clean Cu(111), HfCl4 adsorbed on a full inhibitor layer of (dimethylamino)dimethyl(octyl)silane (bound by SiMe2(nOct)(NMe2) → SiC12H28N* + ½ H2; 1.3 per nm²), 1.48 nm² supercell, gas pressure 10 Pa / transition-state theory on rev-vdW-DF2//r2SCAN+rVV10 (remark: not checked against measurements; with estimated vibrations) / log10 of the equilibrium fractional coverage by the intact molecule, ignoring reactions (250 °C): -9.8
bare rutile SnO2(110), ordered monolayer of the thiol C12H26S (R-SH → RS* + H*, R = dodecyl, H* on a surface anion), 3.11 molecules per nm², 2 per cell / rev-vdW-DF2 (remark: sensitive to the slab's thickness) / number of gauche bonds in the tails: 0 per cell / mean number of bonds to the surface: 1 per molecule / mean bond length from the molecule's S to the surface's Sn: 2.50 Å
amorphous phase of In-Ga-Zn-O with 2:1:3 cation stoichiometry, H atom (neighbours Ga at 1.59 Å (which has 3 O), Zn at 1.81 Å (3 O), In at 2.39 Å (4 O); nearest O at 2.58 and 2.65 Å) at an O vacancy holding one H (charge -1; as H on metal; the missing O was bonded to 1 In, 1 Ga and 2 Zn; nearest metals In at 1.9 Å, Ga at 1.9 Å, Zn at 2.4 Å, Zn at 2.4 Å and Zn at 3.4 Å) / LAK on r2SCAN geometries (remark: such values missed their lab check, which had only other elements; a learned potential made the glass; it may ionize in a larger cell; metals trap two of the electrons, and in HSE06 such forms are almost never as stable as charge +1) / quadrupole coupling C_Q of ²H: 0.078 MHz / field-gradient asymmetry η: 0.39
gas-phase dissociative electron attachment e⁻ + tBuNH2 → tBu + NH2⁻, parent molecule: tert-butylamine / r2SCAN-D4//ωB97X-D3(BJ) (remark: not checked against measurements) / thermochemical threshold energy at 0 K: 2.65 eV
amorphous HfO2 with 6.7 F per nm², ligand transfer F* + SiHCl(CH3)2 → H* + SiFCl(CH3)2, which hands H to a top Hf atom (originally bonded to 5 F and 1 O), 1.19 nm² cell / transition-state theory on ωB97M-V//r2SCAN+rVV10 (remark: r2SCAN+rVV10 missed its lab check on barriers; a higher saddle may lie on the way; one patch of a glass that a learned potential made; the barrier may be largely the molecule's release from another site; the products lie above the transition state; the surface is metastable, as it has a lower form) / log10 of the rate of crossing the barrier in s⁻¹ (from the gas at 1 Torr, per free site, 250 °C): -5.0 / log10 of the rate of crossing the barrier in s⁻¹ (from the gas at 1 Torr, per free site, 350 °C): -4.2 / log10 of the rate constant of crossing the barrier in s⁻¹ (from the adsorbed state, 150 °C): -6.3 / log10 of the rate constant of crossing the barrier in s⁻¹ (from the adsorbed state, 250 °C): -2.9 / log10 of the rate constant of crossing the barrier in s⁻¹ (from the adsorbed state, 350 °C): -0.5
gaseous MoSF2, name: difluorosulfidomolybdenum / ωB97M-V//ωB97X-D3(BJ) / S 3p share of the extra electron's orbital in the relaxed anion: 54 % / Mo 4d share of the extra electron's orbital in the relaxed anion: 40 % / root-mean-square radius of the extra electron's orbital in the relaxed anion: 1.8 Å
substitutional Ga at the Rh site 4.3 Å below the Al/Rh-terminated RhAl(110) surface / rev-vdW-DF2 (remark: this method missed its lab check on pure metals) / substitution energy (Ga taken from gaseous GaH3 minus 3/2 H2, Rh returned to solid Rh): 1.52 eV
single Ti-for-S substitution at an inner site of unsupported monolayer TiS₃ / r2SCAN+rVV10 (remark: a shallow level, mostly set by the cell's size; depends on the cell's size; the same atoms are lower as another defect; such values missed their lab check) / transition level above valence band (+1/0): 0.25 eV / transition level below conduction band (+1/0): 0.27 eV / transition level relative to the vacuum level (+1/0): -5.33 eV